First-principles data

| crystal | system | method | remark | result |
|---|---|---|---|---|
| Mo(100) slab with a single Cu-for-Mo substitution at 1.4 Å depth | - | BEEF-vdW on rescaled rev-vdW-DF2 geometries | the same calculation in rev-vdW-DF2 missed its lab check on pure metals | substitution energy (Cu taken from solid Cu, Mo returned to solid Mo) 1.26 eV; segregation energy (from the like site 4.6 Å deep, negative if this site is favored) -0.04 eV |
| molybdenum in place of an nickel atom in amorphous Ni50Ta50 | averaged over sites | PBEsol on r2SCAN geometries | not checked against measurements; a learned potential made the glass; only 2 sites gave a value | substitution energy (against bulk Mo and bulk Ni) 1.09 eV |
| substitutional Ag at the Ir site 2.3 Å below the Al/Ir-terminated IrAl(110) surface | - | RPBE on rescaled rev-vdW-DF2 geometries | the same calculation in rev-vdW-DF2 missed its lab check on pure metals | substitution energy (Ag taken from solid Ag, Ir returned to solid Ir) 1.69 eV; segregation energy (from the like site 4.4 Å deep, negative if this site is favored) -0.55 eV |
| Ru(0001) slab with a single Mn-for-Ru substitution at 2.1 Å depth | - | RPBE on rescaled rev-vdW-DF2 geometries | the same calculation in rev-vdW-DF2 missed its lab check on pure metals | substitution energy (Mn taken from a free Mn atom, Ru returned to solid Ru) -3.40 eV; segregation energy (from the like site 4.2 Å deep, negative if this site is favored) -0.21 eV |
| Mg in place of one Ti atom 2.2 Å below the Ti(0001) surface | - | BEEF-vdW on rescaled rev-vdW-DF2 geometries | the same calculation in rev-vdW-DF2 missed its lab check on pure metals; magnetic, but relaxed without spin | substitution energy (Mg taken from solid Mg, Ti returned to solid Ti) 0.70 eV |
| N_Ni in NiSi(111) (Ni/Si-terminated, site depth 0.3 Å) | cell edges b₀ < a₀ < c₀, N sits off the site in the optimized structure | rev-vdW-DF2 | this method missed its lab check on pure metals | substitution energy (N taken from gaseous NH3 minus 3/2 H2, Ni returned to ferromagnetic solid Ni) 1.08 eV; segregation energy (from the like site 4.0 Å deep, negative if this site is favored) -1.21 eV |
| Ir(111) slab with a single Ta-for-Ir substitution at 4.4 Å depth | - | BEEF-vdW on rescaled rev-vdW-DF2 geometries | the same calculation in rev-vdW-DF2 missed its lab check on pure metals | substitution energy (Ta taken from solid Ta, Ir returned to solid Ir) -2.22 eV |
| Al in place of one N atom 4.8 Å below the N-terminated ε-TaN(10-11) surface | - | rev-vdW-DF2 | this method missed its lab check on pure metals | substitution energy (Al taken from solid Al, N returned to gaseous NH3 minus 3/2 H2) 8.13 eV |